DFT results

Q: What does HSE06 on r2SCAN geometries give for an In atom (neighbours O at 2.13, 2.14, 2.15, 2.27 and 2.28 Å; H at 1.90 Å; nearest metal Ga at 3.12 Å; 1.9 Å from the defect) at interstitial H (charge -1; as H on metal; nearest metals In at 1.9 Å, Zn at 1.9 Å, Zn at 2.5 Å, In at 3.2 Å and In at 3.3 Å) in melt-quenched amorphous InGaZnO4 (quench rate 3 K/ps) (remark: such values missed their lab check, which had only other elements; a learned potential made the glass; usually not the lowest form at this charge; includes a lasting rearrangement of the glass)?
A: The ¹¹⁵In NMR quadrupolar coupling parameter C_Q is 107 MHz and the asymmetry parameter η of the electric field gradient tensor is 0.79.